Q: What does r2SCAN meta-GGA give for orthorhombic BeI2 (Pna21, orthorhombic)?
A: The net magnetic moment is 0.00 μB per atom.

Q: What does r²SCANh give for orthorhombic AgHg4Br5 (Imm2, orthorhombic)?
A: The calculated band gap is 1.38 eV.

Task: estimate the r²SCAN+rVV10 result for monoclinic Ti2NbO (P21, monoclinic).
Answer: shear modulus 94 GPa and Young's modulus 242 GPa

Q: What does r²SCAN+rVV10 give for hexagonal Mg2TeSe(11-28) surface (P63/mmc, hexagonal)?
A: The ionization potential is 4.87 eV.